Computed values

crystal; functional; remark; result
glassy SiSeS (atomic ratio Si:Se:S = 12:46:42); r²SCAN with HSE06's shift; "a learned potential made the glass; this method failed a lab check: Tauc gap, between like materials"; calculated Tauc gap 1.85 eV
glassy SiTeS (atomic ratio Si:Te:S = 30:34:36); r²SCAN with HSE06's shift; "a learned potential made the glass; this method failed a lab check: Tauc gap, between like materials"; calculated Tauc gap 1.46 eV
glassy GeSbTeSe (atomic ratio Ge:Sb:Te:Se = 23:18:18:41); r²SCAN with HSE06's shift; "a learned potential made the glass; this method failed a lab check: Tauc gap, between like materials"; calculated Tauc gap 1.08 eV
amorphous Ba36Zr33Hf31 oxynitride with 30% N; r²SCAN with HSE06's shift; a learned potential made the glass; "calculated Tauc gap 3.41 eV; refractive index n at λ = 633 nm 2.172"
glassy Si–Ti–Al–B–O (17.8 at.% Si, 7.7 at.% Ti, 7.3 at.% Al, 2.1 at.% B and 65.1 at.% O); r²SCAN with HSE06's shift; a learned potential made the glass; "calculated Tauc gap 4.60 eV; refractive index n at λ = 633 nm 1.666"
glassy Hf–Al–O–N (30.8 at.% Hf, 5 at.% Al, 54.6 at.% O and 9.6 at.% N); r²SCAN with HSE06's shift; a learned potential made the glass; "calculated Tauc gap 4.36 eV; refractive index n at λ = 633 nm 2.177"
glassy Si–Ba–O (24.5 at.% Si, 13.2 at.% Ba and 62.3 at.% O); r²SCAN with HSE06's shift; a learned potential made the glass; "calculated Tauc gap 6.16 eV; refractive index n at λ = 633 nm 1.619"
amorphous Si80Y14Mg6 oxynitride with 50% N; r²SCAN with HSE06's shift; a learned potential made the glass; "calculated Tauc gap 4.65 eV; refractive index n at λ = 633 nm 1.852"